Simulation summary

compound	symmetry	system	theory	remark	result
TiSi	Pnma	interstitial C, another low site, C next to 4 Ti and 2 Si, 1.78 Å from the nearest ideal Ti site	r2SCAN meta-GGA	-	smallest ħω of the three localized C modes in a rigid host lattice 55 meV; second-lowest of the three local vibrational mode energies of C (host atoms fixed) 59 meV; highest of the three localised-mode energies of carbon (frozen host) 90 meV
tetragonal TiAl	#123	C bound to the Ti vacancy, carbon with 2 Al and 3 Ti in its coordination shell	r2SCAN meta-GGA	run without spin, though r2SCAN would give the crystal moments	smallest ħω of the three localized C modes in a rigid host lattice 48 meV; second-lowest of the three local vibrational mode energies of C (host atoms fixed) 76 meV; highest of the three localised-mode energies of carbon (frozen host) 82 meV
hexagonal TaN	#187	carbon in an interstitial position, most stable site, C takes a site of N and pushes that atom out, C next to 1 N, host N displaced off the lattice sites	r2SCAN meta-GGA	-	smallest ħω of the three localized C modes in a rigid host lattice 83 meV; second-lowest of the three local vibrational mode energies of C (host atoms fixed) 83 meV; highest of the three localised-mode energies of carbon (frozen host) 160 meV
cubic CoAl	#221	diffusion of interstitial carbon, at the highest-energy saddle point for 3D diffusion, C coordinated by 4 Co and 2 Al	r2SCAN meta-GGA	run without spin, though r2SCAN would give the crystal moments	lower vibrational energy ħω of C perpendicular to the migration path (host atoms fixed) 89 meV; energy ħω of the higher of the two C modes transverse to the diffusion path (frozen lattice) 100 meV